First-principles data

formula & space group & theory & remark & cell volume per atom [Å³/atom] \\
\hline
Ta5Al & Cmmm, No. 65 & SevenNet-l3i5 (machine-learned potential) & doubtful: it relaxed to a cell whose proportions differ from the given one's by over 8% & 17.9 \\